First-principles data

compound; symmetry; system; method; remark; ΔEf [eV]
ScAgTe2; R3m; neutral Te vacancy (4-fold site), 28-atom cell, from the pure elements; PBEsol; -; 2.3
Ga3NAs2; Pmm2, #25; neutral nitrogen vacancy, 24-atom host supercell, chemical potentials taken from the elemental phases; PET-OMat-S (machine-learned potential); -; 1.3
Sc3Pt2Au; P4/mmm, #123; neutral scandium vacancy (8-fold site), 24-atom host supercell, chemical potentials taken from the elemental phases; HSE06; doubtful: it includes the strain energy of another functional's geometry; 3.1
SrLa3Rh8; R3m, #160; neutral strontium-on-lanthanum antisite defect (next to 1 La, 12 Rh and 3 Sr), 36-atom host supercell, chemical potentials taken from the elemental phases; GAM; doubtful: it includes the strain energy of another functional's geometry; 1.7
Sc8Te; P-62m, #189; neutral carbon interstitial defect, 27-atom supercell, Te-rich conditions; PET-OMAD-S (machine-learned potential); -; -1.2
Sr2IrZn; R3m, #160; neutral iridium vacancy, 28-atom host supercell, chemical potentials taken from the elemental phases; PBEsol; -; 0.7
B3NPAs; Cm; neutral B vacancy (next to 2 N), 24-atom cell, from the pure elements; r2SCAN; -; 1.8
HfTe5; -; neutral tellurium vacancy (site 2 of 5) in a sheet, 30-atom supercell, Hf-rich conditions; PET-OMAD-S (machine-learned potential); -; 0.2
Ti6AlAs2; P31m, #157; neutral aluminum-on-arsenic antisite defect, 27-atom host supercell, chemical potentials taken from the elemental phases; rev-vdW-DF2; doubtful: it includes the strain energy of another functional's geometry; 2.2
TiTaGe; I4/mmm, #139; neutral tantalum vacancy, 30-atom host supercell, chemical potentials taken from the elemental phases; PET-MAD-S 1.6 (machine-learned potential); -; 1.2
La2PdAs2; P6_3/mmc, #194; neutral lanthanum-on-palladium antisite defect, 30-atom host supercell, chemical potentials taken from the elemental phases; N12; doubtful: it includes the strain energy of another functional's geometry; 2.0
ZrPtSSe3; Pm, #6; neutral sulfur-on-selenium antisite defect (site 3 of 3), 24-atom host supercell, chemical potentials taken from the elemental phases; vdW-DF-cx; doubtful: it includes the strain energy of another functional's geometry; -0.4
Hf2SnS5Se; -; neutral hafnium vacancy (next to 6 S) in a sheet, 27-atom host supercell, chemical potentials taken from the elemental phases; LDA; doubtful: it includes the strain energy of another functional's geometry; 6.8
In6P4AsSb; C2; neutral P vacancy (site 2 of 4), 36-atom cell, from the pure elements; PET-OMat-S (machine-learned potential); -; 2.1
CaPtGa; P-6m2, #187; neutral boron interstitial defect, 36-atom host supercell, chemical potentials taken from the elemental phases; PET-OMAD-S (machine-learned potential); -; 0.6
Ba3ScNb2O9; P-3m1, #164; neutral niobium vacancy, 30-atom host supercell, chemical potentials taken from the elemental phases; optPBE-vdW; doubtful: it includes the strain energy of another functional's geometry; 11.7